Computed values

Q: What does r2SCAN+rVV10 give for LiRb2Cl3 (space group Cmcm)?
A: The net moment is 0.0 μB/atom.